ordered Mg0.8Cd0.2Te (R3m); r2SCAN; cell volume per atom 34.0 Å³/atom
FeCoNi2 (R-3m), -0.5% (0001) biaxial strain; r2SCAN; net spin moment 1.48 μ_B/atom
EuY2O4 (Fd-3m); PBE+U; cell parameter a 9.809 Å
NiAs-type CrTe, non-spin-polarized; PW91; calculated VBM–CBM gap 0.00 eV; vs lab value: CrTe (B8_1 (NiAs type), P63/mmc): band gap 0 eV (metallic, no gap)
Sn3S5Se (P3m1); r²SCAN+rVV10; cell volume per atom 23.5 Å³/atom
TiVO4 (Cmmm), uniaxial strain ∥ [001]: +4.5%; PBE; DOS near E_F (about ±0.2 eV) 0.630 states/eV per atom; spin polarization near E_F 99.97 %; max. atomic spin moment m_s 0.989 μ_B; strain energy per atom 18.61 meV/atom; stress along the uniaxial loading direction (positive for tension) 10.28 GPa
MnVN2Br2 (P-6m2), +1.5% biaxial strain in the (0001) plane; LDA; DOS near E_F (about ±0.2 eV) 0.498 states/eV per atom; spin polarization near E_F 17.61 %; max. atomic spin moment m_s 4.134 μ_B
Ba2TaRuO6 (P4/mmm); PBEsol; cell parameter a 4.043 Å; cell parameter along the c axis 8.022 Å; ρ 8.264 g/cc; nearest-neighbor distance averaged over all atoms 2.146 Å
Ga4Al2P3As3 (P3m1); GFN1-xTB (tight binding); bulk modulus B 59 GPa
β-Co; r2SCAN; net spin moment 1.85 μ_B/atom; vs lab value: saturation moment per atom 1.7 μB (fcc, approximate value)
ZrPtSi2 (Pmn21), -3% (001) biaxial strain; PBEsol; cell volume per atom 15.1 Å³/atom
NbWS4 (P-6m2), under an applied pressure of 1 GPa; GFN1-xTB (tight binding); DOS near E_F (about ±0.2 eV) 0.730 states/eV per atom
Y2Sc2GaN5 (R3m); r2SCAN; conduction-band effective mass 0.31 m0
HfPt2Se6 (P-3m1); PBE+D3(BJ); ρ 8.935 g/cc; nearest-neighbor distance averaged over all atoms 2.568 Å; cell parameter a 3.736 Å; cell parameter along the c axis 16.03 Å; average distance from the Hf site to its 6 nearest neighbors 2.675 Å
ThFe2H2 (P6/mmm); PET-OMat-S (machine-learned potential) (remark: without LO-TO splitting); highest optical phonon frequency at Γ 1076 1/cm
Co4NiSi10 (I4/m), -0.75% (001) biaxial strain; GFN1-xTB (tight binding); cell volume per atom 13.8 Å³/atom